Computed values

formula & symmetry & theory & total energy with respect to the R3m configuration with 33% unlike-atom pairs [meV per atom] \\
\hline
KBiSSe & P2/m & RPA@r2SCAN & 16.25 \\